Within r2SCAN meta-GGA, orthorhombic FeNiPd (Ama2) (remark: doubtful: it includes the strain energy of another functional's geometry) is found to have an E − E(Amm2) of 5.93 meV atom⁻¹.
Within LAK, orthorhombic Hf2KLaO6 (Amm2) (initial space group Cm) (remark: doubtful: it includes the strain energy of another functional's geometry) is found to have an E − E(Amm2) of -0.010 meV atom⁻¹.
Sn2STe (R-3m) was studied in r2SCAN+rVV10, where its E − E(Amm2) equals -30.80 meV atom⁻¹.
Within PBEsol+U, orthorhombic KLaO6Ti2 (Amm2) (initial space group Cm) is found to have an E − E(Amm2) of 0.00 meV atom⁻¹.
Within PET-OMAD-S (machine-learned potential), cubic GeSn (F-43m) is found to have an E − E(Amm2) of -81.44 meV atom⁻¹.
Within r2SCAN meta-GGA, cubic CoCu (Pm-3m) (remark: doubtful: it includes the strain energy of another functional's geometry) is found to have an E − E(Amm2) of 197.5 meV atom⁻¹.
Within rVV10+SOC, WIr2Co (Ama2) (remark: doubtful: it includes the strain energy of another functional's geometry) is found to have an E − E(Amm2) of 7.63 meV atom⁻¹.
Within r2SCAN+D3(BJ)-ATM, cubic perovskite BaO3Ti is found to have an E − E(Amm2) of 6.42 meV atom⁻¹.
Within DFT (PBEsol), orthorhombic S2SnSr (Pmc2_1) is found to have an E − E(Amm2) of -13.97 meV atom⁻¹, an isotropic shear modulus μ (Hill approximation) of 19.81 GPa, an E_Hill of 51.64 GPa, a polycrystalline Poisson's ratio ν (Hill average) of 0.304, an aggregate compressional wave velocity V_P of 4.008 km/s and a transverse acoustic velocity v_T in polycrystalline form of 2.128 km/s.